Computed values

At the PBEsol, harmonic level, Ca3Y5P4 (No. 166) (element: Ca) shows a lowest optical phonon at Γ (negative if imaginary) by PBEsol of 37 cm⁻¹, a highest phonon at Γ without the LO shift by PBEsol of 317 cm⁻¹, a lowest phonon among the waves that double the cell (negative if imaginary) by PBEsol of 11 cm⁻¹, a most imaginary phonon (negative, or 0 if there is none) by PBEsol of 0 cm⁻¹, a top of the phonon spectrum by PBEsol of 322 cm⁻¹ and a mean phonon frequency by PBEsol of 179 cm⁻¹.